Simulation summary

GaN, B_{Ga}–V_{N} complex, charge +3, atom: B with 3 N at 1.52 to 1.53 Å, part of the defect by r2SCAN => ground-state Bader charge of B 2.18 e
substrate-free film with 6 layers of cations cut parallel to (001) from a theta-phase Al2O3 crystal (C2/m), Miller indices referred to a 11.8 × 2.9 × 5.6 Å cell, under +2% biaxial strain, clean surfaces by r²SCAN+rVV10 (remark: this method missed its lab check) => surface relaxation of the metal-layer spacing d_1,2 compared with the bulk crystal (first layer outermost, mean of both surfaces) 12.7 %, surface relaxation of the metal-layer spacing d_2,3 compared with the bulk crystal (first layer outermost, mean of both surfaces) -0.4 %, surface relaxation of the metal-layer spacing d_3,4 compared with the bulk crystal (first layer outermost, mean of both surfaces) -0.1 %